Computed values

* clean surface of InGaZnO4 in the amorphous phase, surface Zn atom (bonded to 3 O, and to F of the adsorbate; 1.6 Å below the adsorbate-free surface's top heavy atom) beside reacted NF3 (split into NO (with O from the slab, on O), F (on In and Zn) and 2 × F (on Ga)), θ = 0.86 nm⁻²: HSE06 ΔSCF on r2SCAN+rVV10 geometries (remark: its lab check passed, but had no case like this; one small patch, and a learned potential made the glass; its calibration, in a metal, may not carry over; other products may be lower) Zn 2p3/2 binding energy (referenced to the vacuum level of the adsorbate-free surface, calibrated to one measured line) 1028.29 eV
* wurtzite (B4) ZnO with a bare (10-10) surface, surface Zn atom (bonded to 3 O, and to Cl of the adsorbate; level with the adsorbate-free surface's top heavy atom; one of 3 alike) beside the adsorbed product of the step MoO2Cl* → MoO2* + Cl* (earlier: MoO2Cl2 dissociates at its bond to Cl), θ = 0.75 nm⁻²: r2SCAN ΔSCF on r2SCAN+rVV10 geometries (remark: its lab check passed, but had no case like this; its calibration, in a metal, may not carry over; the product may have lower forms) Zn 2p3/2 binding energy (referenced to the vacuum level of the adsorbate-free surface, calibrated to one measured line) 1026.72 eV